DFT results

Ac1 O6 Sb1 Sr2 (P2_1/c) / r²SCAN / average electron effective mass: 0.41 m₀
Br7 In1 Tl4 (C2/m) / r2SCAN+rVV10 / average electron effective mass: 0.92 m₀
F6 Fr1 Ir1 (C2/m) / r²SCAN / average electron effective mass: 40.00 m₀
AgBiTeSe (P63mc) / r2SCAN+rVV10 / average electron effective mass: 0.16 m₀
Mo1 O6 Sn2 (P4_2/mnm) / r2SCAN+U / average electron effective mass: 24.00 m₀
C1 Cl5 Pr3 (C2/c) / r2SCAN+rVV10 / average electron effective mass: 3.90 m₀
Cs3 Sc1 Se3 (C2/m) / r2SCAN+rVV10 / average electron effective mass: 2.20 m₀
Mn7(HPO4)4(PO4)2 (P-1) / r2SCAN+U / average electron effective mass: 0.49 m₀
Mn1 O6 Ra1 Sr1 W1 (F-43m) / r2SCAN+U / average electron effective mass: 1.70 m₀
Cl12 Mn1 V5 (C2/m) / r2SCAN+U+rVV10 / average electron effective mass: 5.30 m₀
double perovskite Ba2EuSbO6 / r²SCAN / average electron effective mass: 4.80 m₀
BaYb2O4 (Pnma) / r²SCAN / average electron effective mass: 34.00 m₀
K2TlInBr4 (P2/m) / r2SCAN+rVV10 / average electron effective mass: 0.45 m₀
Ag1 Au1 Ba1 Se4 Sn1 (C2) / r2SCAN+rVV10 / average electron effective mass: 0.36 m₀
Cs1 F11 Sb2 (P2_1/c) / r²SCAN / average electron effective mass: 1.00 m₀
Na1 O5 P1 Ti1 (P2_1/c) / r²SCAN / average electron effective mass: 4.50 m₀
La1 P7 (P2_1/c) / r²SCAN / average electron effective mass: 0.91 m₀
Ba3 O1 Si1 (Imma) / r2SCAN+rVV10 / average electron effective mass: 0.34 m₀
Cd2 O6 Te1 Zn1 (R3) / r²SCAN / average electron effective mass: 0.23 m₀
Li1 Nb1 O8 P2 (C2/m) / r²SCAN / average electron effective mass: 1.80 m₀
SrCeO2I (Cmcm) / r2SCAN+U / average electron effective mass: 1.30 m₀
Ac1 S3 Si1 (P2_1/c) / r2SCAN+rVV10 / average electron effective mass: 2.00 m₀
dinitrogen tetroxide (N2O4) (P-1) / r2SCAN+rVV10 / average electron effective mass: 3.10 m₀
Bi1 Br1 O2 Ra1 (Cmcm) / r2SCAN+rVV10 / average electron effective mass: 0.70 m₀